When a Mn16Ca7SiAs16(201) slab [Cm] is calculated with DFT (r2SCAN), the surface energy is 0.6 J/m2.

When an AlSc4N3(0001) slab [P6_3/mmc] is calculated with DFT (r2SCAN), the surface energy is 1.9 J/m2.